- initially adsorbate-free Cu(111) slab with F added at an areal density of 6.1 nm⁻², recoil ejection of F from the surface, F knocked outward at 0° to the surface normal, no atom higher, 3 F-Cu bonds to the substrate, 0.66 nm² supercell at 0 K: DFT-r2SCAN mean d_F-Cu to the surface prior to the kick 2.07 angstrom, net Bader charge of the kicked fluorine atom prior to recoil -0.69 e, mean Bader charge on the bonded Cu neighbors before the kick 0.20 e